Simulation summary

Crystal, Space group, System, Theory, Result
Li2BeSiTe4, I-4, -, HSE, calculated minimum direct energy gap 2.68 eV
SrGa2I4, "C2/m, no. 12", -, r2SCAN+rVV10, E_f -1.0 eV per atom
PbIBr, "Pnma, no. 62", -, r2SCAN+rVV10, frequency of the lowest-lying optic mode at the zone centre 19 cm⁻¹; highest zone-centre phonon wavenumber with the longitudinal-optical (LO) correction 139 cm⁻¹; smallest principal static dielectric constant 24.59
Ra2SiO4, "Pnma, no. 62", -, r²SCAN, volume per atom 17 Å³ per atom
Ba7NiAl6Si7, "P-6m2, no. 187", -, r²SCAN, total magnetic moment per atom 0.0 Bohr magnetons per atom
TaPtIn, "F-43m, no. 216", -, r²SCAN, calculated band-gap energy 1.2 eV
C14 CaMg2, -, "wavelength: 250, thickness: 10", "PBE, for the best-conducting or the mean polarisation", lowest plasmon energy (best-conducting or mean polarization) 9.68 eV
MgSnSeBr2, "Cmcm, no. 63", -, "an independent-particle absorption spectrum (r2SCAN+rVV10, shifted to HSE06's gap)", optical anisotropy Δn (589 nm) 0.108; real part of the complex refractive index at 589 nm 2.45; calculated energy of the absorption threshold above the fundamental gap 0.08 eV
Pb3MgNb2O9, "C2/m, no. 12", -, r²SCAN, volume per atom 13 Å³ per atom
ZrFeP, "Pnma, no. 62", -, r²SCAN, ρ_calc 6.77 g/cm³; energy relative to the most stable decomposition products 22 meV atom⁻¹; crystal binding energy relative to isolated atoms 5.60 eV per atom; total DOS at the Fermi energy 0.41 per eV per atom
SrTiGeO5, Cc, -, r²SCAN, ρ_calc 4.68 g/cm³; energy relative to the most stable decomposition products -18 meV atom⁻¹; crystal binding energy relative to isolated atoms 5.93 eV per atom
NiPdTe2, "R3m, no. 160", -, r²SCAN, total magnetic moment per atom 0.0 Bohr magnetons per atom
KLa2PaO6, "P-3m1, no. 164", temperature: 300, Boltzmann equation in r2SCAN, "average κL at 300 K (BTE, r2SCAN) 4.69 W m-1 K-1"
CuTeSeCl, "P2_1/c, no. 14", -, r2SCAN+rVV10, average electron effective mass 1.02 m_0
Fe3Sn2Ge, "P6/mmm, no. 191", -, r²SCAN, total magnetic moment per atom 1.2 Bohr magnetons per atom
orthorhombic BaNi2P4, -, -, "r2SCAN, at 300 K with vibrations", "mean atomic volume at T = 300 K (r²SCAN, lattice vibrations included) 17.75 Å³ per atom"
Cd2B2O5, P-1, -, r²SCAN, εs 9
Rb2BaHgSb2, "Pmc2_1, no. 26", -, r2SCAN+rVV10, total magnetic moment per atom 0.0 Bohr magnetons per atom
AgSnF7, Cm, -, HSE, calculated band-gap energy 2.2 eV
VO2F, Cc, -, r²SCAN, ρ_calc 3.49 g/cm³; crystal binding energy relative to isolated atoms 5.40 eV per atom
BiCd2VO6, "Cmc2_1, no. 36", -, r²SCAN, volume per atom 14 Å³ per atom
Nb2B, "Cmcm, no. 63", -, r²SCAN, volume per atom 14 Å³ per atom
BaLa2O4, "Fd-3m, no. 227", -, "a learned potential, quasi-harmonic to first order, on a structure that the potential relaxed and DFT didn't", average linear thermal expansion coefficient at 300 K (machine-learning potential) 6.4 10⁻⁶/K; average coefficient of linear thermal expansion between 300 and 1000 K from a machine-learned interatomic potential 7.2 10⁻⁶/K; thermodynamic Grüneisen parameter at 300 K computed with a machine-learned interatomic potential 1.02; (∂P/∂T)_V at 300 K from a machine-learned interatomic potential 1.81 MPa/K; a-axis CTE at 300 K (MLIP) 6.4 10⁻⁶/K; b-axis CTE at 300 K (ML potential) 6.4 10⁻⁶/K
RbTl3Cr2O8, P21/m, -, r2SCAN+rVV10, volume per atom 17 Å³ per atom